hexagonal MgHf2Zr6 in P-6m2, #187
functional: DFT-r2SCAN
Fermi-level density of states g(EF) in the presence of SOC: 0.97 per eV per atom
atomisation energy per atom including spin-orbit effects: 5.18 eV/atom

monoclinic Pt2Bi in C2/m, #12
functional: DFT-r2SCAN
formation energy: -0.1 eV/atom

trigonal Ra3Bi2FeO9 in P-3m1, #164
functional: DFT-HSE06
calculated electronic band gap: 0.0 eV

rhombohedral Ba2Zr7O16 in R-3, #148
functional: DFT-r2SCAN
second-order elastic constant C11: 282 GPa
second-order elastic constant C12: 137 GPa
second-order elastic constant C13: 125 GPa
second-order elastic constant C33: 341 GPa
second-order elastic constant C44: 97.1 GPa
second-order elastic constant C14: 1.5 GPa